Calculated properties

Calculations on defect chalcopyrite ZnAl₂Te₄ with r2SCAN+rVV10 yield a volume of 30 Å³ per atom.
Calculations on Hg3S2F2 (I213) with hybrid DFT (HSE06) yield a computed band gap of 3.2 eV.